Simulation summary

Formula  Symmetry  Theory  K0 [GPa]
orthorhombic beryllium nickel oxide BeNiO₂  Fdd2, No. 43  r2SCAN+U  172